First-principles data

TiMo$_2$Se$_6$ (P3m1) by GFN1-xTB (tight binding) (remark: doubtful: it relaxed to a cell whose proportions differ from the given one's by over 8%) -> computed energy gap 0.00 eV
C$_7$H$_8$O$_2$Te (P$\bar{1}$), at 2 gigapascals by rVV10 -> atomic volume 9.5 Å³/atom
Hf$_3$VN (C2/m) by PET-OMAD-S (machine-learned potential) -> atomic volume 16.5 Å³/atom
Ta$_3$Au$_3$Zn$_3$Al$_2$Ga (P$\bar{1}$) by HSE06 -> computed energy gap 0.00 eV
Pd$_5$Au (Cmmm) by PBEsol+DMFT -> long-time d-shell moment in the paramagnet (maximum over sites) 0.125 Bohr magnetons, largest equal-time local magnetic moment of any d shell 0.716 Bohr magnetons, m*/m$_{band}$ 1.246
Ni$_2$In (Cmcm), +3% [100] uniaxial strain by LDA -> computed energy gap 0.00 eV
CoNi$_3$Mn$_2$ (P3m1) by MACE-MPA-0 (machine-learned potential) (remark: without LO-TO splitting) -> highest phonon wavenumber at q = 0 (without LO–TO splitting) 280 1/cm
Ag$_4$Au$_5$Zn (P2/m), +1% [100] uniaxial strain by r2SCAN -> maximum distance from Ag to its first-shell neighbors 3.155 angstrom
Cd$_4$Pb$_3$S$_6$Se (R3m), fixed Cd$_4$Hg$_3$S$_6$Se cell by PBEsol -> electron effective mass 0.31 m_0
N2O (Pnma), at 6 GPa by HSE06+D3 (remark: doubtful) -> m$_h$* (harmonic average over directions) 2.813 m_0
BaSr$_2$Ti$_3$O$_9$ (P$\bar{3}$m1), +0.8% (0001) biaxial strain by r2SCAN -> electron effective mass 0.64 m_0
IrIn2 (Fddd), -2.25% uniaxial strain along [100], other dimensions held by MACE-MPA-0 (machine-learned potential) -> energy difference ΔE with respect to the unstrained lattice 5.915 meV/atom, uniaxial stress σ (positive in tension) -4.240 GPa